intermetallic TaWAu, slab model of the (100) surface, about 8 Å thick, with Ag for the outermost Au
functional: HISS
work function Φ: 4.1 eV

copper antimonide (Cu5Sb) (space group C2/m, no. 12), (010) slab, 7.5 Å film
functional: LDA
work function Φ: 4.7 eV

NbRhAl2 (space group P4/mmm), (110) surface, 4.1 Å film
functional: PBEsol
work function Φ: 4.3 eV

(110) intermetallic Nb2Ru3Al surface (space group P4/mmm, no. 123), 4.4 Å film
functional: PBEsol
work function Φ: 4.6 eV

(100) intermetallic BaCo2Ga5 surface (space group Immm, no. 71), 10.1 Å film
functional: r2SCAN
work function Φ: 4.0 eV

YPtSn (space group P-62m), (10-10) surface, 19.3 Å film
functional: PBEsol
work function Φ: 3.4 eV

HfNb2VC4 (space group I4/mmm), (100) surface, 4.4 Å film
functional: r2SCAN+SOC
work function Φ: 3.2 eV

Ti2Pt (space group I4/mmm), (100) surface, 9.4 Å film
functional: rev-vdW-DF2
work function Φ: 3.9 eV

(11-20) AlB2-type CrB2 surface (space group P6/mmm, no. 191), 7.4 Å film
functional: BLYP
work function Φ: 5.2 eV
experimental value: CrB2 (P6/mmm): work function 3.18 eV (extrapolated to 0 K from linear high-temperature dependence)

(101) intermetallic Ti4CoBi2 surface (space group I4/mcm, no. 140), 8.7 Å film
functional: HSEsol
work function Φ: 3.8 eV

iridium nickel oxide (Ir2NiO6) (space group P4_2/mnm, no. 136), (001) slab, 18.5 Å film
functional: PBEsol
work function Φ: 5.9 eV

strontium copper cobalt fluoride (SrCuCo2F8) (space group Cmmm, no. 65), (010) slab, 10.8 Å film
functional: PBEsol
remark: doubtful: the cell isn't fully relaxed
work function Φ: 5.5 eV

intermetallic Rh2Ni3, slab model of the (0001) surface, about 10 Å thick ({111} on the underlying cubic axes), with Cu for the outermost Ni
functional: HISS
work function Φ: 4.9 eV

(101) intermetallic PdAuIn4 surface (space group P4/mmm, no. 123), 11.1 Å film
functional: HISS
work function Φ: 4.1 eV

intermetallic ScAu8Ag2, slab model of the (100) surface, about 14 Å thick (on the ordered crystal's own axes), with Li for the outermost Ag
functional: PBEsol
work function Φ: 3.6 eV

(110) intermetallic YScInAl surface (space group F-43m, no. 216), 12.5 Å film
functional: r2SCAN
work function Φ: 3.7 eV